LAK + Boltzmann transport with a constant mean free path run on Ta2Se3 in P21/m, r2SCAN structure, axes b < a < c (remark: the same calculation in r2SCAN missed its lab check; a component's sign depends on the scattering that is assumed; so anisotropic that a polycrystal's value can lie far from the mean) finished: ordinary weak-field Hall coefficient at 295 K (negative if electron-like) (averaged over directions) = 5.14 ×10⁻¹⁰ m³/C
LAK + Boltzmann transport with a constant mean free path run on La4RuCd in F-43m, r2SCAN structure (remark: the same calculation in r2SCAN missed its lab check) finished: ordinary weak-field Hall coefficient at 295 K (negative if electron-like) = 0.949 ×10⁻¹⁰ m³/C
r2SCAN+SOC + Boltzmann transport with a constant mean free path run on Ta2CrB2 in P4/mbm, r2SCAN structure (remark: the same calculation in r2SCAN missed its lab check; a component's sign depends on the scattering that is assumed) finished: ordinary weak-field Hall coefficient at 295 K (negative if electron-like) (field along a) = -0.493 ×10⁻¹⁰ m³/C, ordinary weak-field Hall coefficient at 295 K (negative if electron-like) (field along c) = -14.0 ×10⁻¹⁰ m³/C, ordinary weak-field Hall coefficient at 295 K (negative if electron-like) (averaged over directions) = -5.00 ×10⁻¹⁰ m³/C
PBEsol + Boltzmann transport with a constant mean free path run on LaRh in Cmcm, r2SCAN structure, axes a < c < b (remark: the same calculation in r2SCAN missed its lab check) finished: ordinary weak-field Hall coefficient at 295 K (negative if electron-like) (field along a) = -4.83 ×10⁻¹⁰ m³/C, ordinary weak-field Hall coefficient at 295 K (negative if electron-like) (field along b) = 11.7 ×10⁻¹⁰ m³/C, ordinary weak-field Hall coefficient at 295 K (negative if electron-like) (field along c) = -19.1 ×10⁻¹⁰ m³/C, ordinary weak-field Hall coefficient at 295 K (negative if electron-like) (averaged over directions) = -4.05 ×10⁻¹⁰ m³/C
HSE06 + Boltzmann transport with a constant mean free path run on TiAs in P63/mmc, r2SCAN structure (remark: the same calculation in r2SCAN missed its lab check) finished: ordinary weak-field Hall coefficient at 295 K (negative if electron-like) (field along a) = -1.64 ×10⁻¹⁰ m³/C, ordinary weak-field Hall coefficient at 295 K (negative if electron-like) (field along c) = -4.94 ×10⁻¹⁰ m³/C, ordinary weak-field Hall coefficient at 295 K (negative if electron-like) (averaged over directions) = -2.74 ×10⁻¹⁰ m³/C
HSE06 + Boltzmann transport with a constant relaxation time run on Li2Si in R-3m, r2SCAN structure (remark: the same calculation in r2SCAN missed its lab check on Hall coefficients for a constant mean free path; so anisotropic that a polycrystal's value can lie far from the mean) finished: ordinary weak-field Hall coefficient at 295 K (negative if electron-like) (field along a) = -3.69 ×10⁻¹⁰ m³/C, ordinary weak-field Hall coefficient at 295 K (negative if electron-like) (field along c) = -0.757 ×10⁻¹⁰ m³/C, ordinary weak-field Hall coefficient at 295 K (negative if electron-like) (averaged over directions) = -2.71 ×10⁻¹⁰ m³/C
LAK + Boltzmann transport with a constant mean free path run on BaCuSn2 in Cmcm, r2SCAN structure, axes c < a < b (remark: the same calculation in r2SCAN missed its lab check; so anisotropic that a polycrystal's value can lie far from the mean) finished: ordinary weak-field Hall coefficient at 295 K (negative if electron-like) (field along a) = 3.34 ×10⁻¹⁰ m³/C, ordinary weak-field Hall coefficient at 295 K (negative if electron-like) (field along b) = 0.468 ×10⁻¹⁰ m³/C, ordinary weak-field Hall coefficient at 295 K (negative if electron-like) (field along c) = -2.59 ×10⁻¹⁰ m³/C, ordinary weak-field Hall coefficient at 295 K (negative if electron-like) (averaged over directions) = 0.406 ×10⁻¹⁰ m³/C
PBEsol + Boltzmann transport with a constant mean free path run on LaIrIn2 in Cmcm, r2SCAN structure, axes a < c < b (remark: the same calculation in r2SCAN missed its lab check; the mean Hall coefficient's sign depends on the scattering that is assumed) finished: ordinary weak-field Hall coefficient at 295 K (negative if electron-like) (field along a) = -5.33 ×10⁻¹⁰ m³/C, ordinary weak-field Hall coefficient at 295 K (negative if electron-like) (field along b) = 1.03 ×10⁻¹⁰ m³/C, ordinary weak-field Hall coefficient at 295 K (negative if electron-like) (field along c) = -2.10 ×10⁻¹⁰ m³/C, ordinary weak-field Hall coefficient at 295 K (negative if electron-like) (averaged over directions) = -2.13 ×10⁻¹⁰ m³/C